Calculated properties

## rhombohedral AsB8P in R3m, #160
r2SCAN+rVV10 results
formation energy: -0.24 eV/atom

## Ca2Co11O22 in P1
r2SCAN+U results
calculated band gap: 1.23 eV

## monoclinic Hf4Mo4OsTa3 in C2/m, #12
r²SCAN results
shear modulus: 77 GPa
Young's modulus: 205 GPa

## rhombohedral barium tetraborate (BaB4O7) in R32, #155
r²SCAN results
volume: 11.6 Å³/atom

## ZrSnO4 in P2/m, temperature: 300, grain: 20
Boltzmann equation in PET-MAD, on a structure that the potential relaxed and DFT didn't results
mean lattice thermal conductivity at 300 K by the Boltzmann equation in a learned potential: 19.06 W/(m K)
lattice thermal conductivity in its best direction at 300 K by the Boltzmann equation in a learned potential: 22.88 W/(m K)
lattice thermal conductivity in its worst direction at 300 K by the Boltzmann equation in a learned potential: 15.92 W/(m K)
ratio of the best direction's lattice thermal conductivity to the worst's at 300 K by the Boltzmann equation in a learned potential: 1.44
mean lattice thermal conductivity with one isotope of each element at 300 K by the Boltzmann equation in a learned potential: 19.52 W/(m K)
mean width of the phonons, as a share of their frequency, at 300 K by the Boltzmann equation in a learned potential: 1.42 %

## hexagonal MoN2Ni(11-24) in P63/mmc, #194
r²SCAN results
surface energy: 2.23 J/m2

## Ca3AgSn3 in C2/m, (20-1) surface
r²SCAN results
work function: 3.04 eV

## Ag3CuSi2Te6 in P1, temperature: 300, bands: hse06, doping: 19
Boltzmann transport at a constant relaxation time (r2SCAN's bands fitted to HSE06's, with spin-orbit coupling) results
Seebeck coefficient with 10¹⁹ electrons per cm³ at 300 K from the bands alone: -100 μV/K
conductivity mass with 10¹⁹ electrons per cm³ at 300 K: 0.19 mₑ
complexity factor with 10¹⁹ electrons per cm³ at 300 K: 0.8
peak power factor with electrons at 300 K for 10 fs: 1.5 μW/(cm K²)
peak power factor with electrons at 300 K for 10 fs along the best axis: 2.2 μW/(cm K²)
ratio of the best axis's peak power factor with electrons at 300 K to the worst axis's at that doping: 1.9